Calculated properties

Q: What does rVV10 give for trigonal Nb2SSeTe2 (P3m1) (remark: without LO-TO splitting)?
A: The highest phonon wavenumber at q = 0 (without LO–TO splitting) is 317 cm-1.

Task: estimate the hybrid DFT (HSE06) result for MoCo3B2 (P6/mmm) (remark: without LO-TO splitting).
Answer: highest phonon wavenumber at q = 0 (without LO–TO splitting) 776 cm-1

Task: estimate the DFT-PBEsol result for orthorhombic Pd2PtAuZn (Cmcm) (remark: without LO-TO splitting).
Answer: highest phonon wavenumber at q = 0 (without LO–TO splitting) 228 cm-1

Q: What does r2SCAN+D3(BJ) give for triclinic C18H14O2S2 (P-1) (at 4 GPa) (remark: without LO-TO splitting)?
A: The highest phonon wavenumber at q = 0 (without LO–TO splitting) is 3240 cm-1.